Calculated properties

We ran r2SCAN+rVV10 on HgInGaCl4 [C2/m] and found that its field gradient Vzz (Hg) is 3.35 ×10²¹ V/m², its field gradient's asymmetry (Hg) is 0.46, its quadrupole coupling size (Hg) is 31.4 MHz and its highest NQR line (Hg) is 16.2 MHz.
When In8Ga [I4/mmm] is calculated with r²SCAN, the energy above hull is 47 meV/atom.